Computed values

DFT-r2SCAN gives monoclinic Li4NiO12Sn4 [Pc, #7] a volume of 10.9 Å3/atom.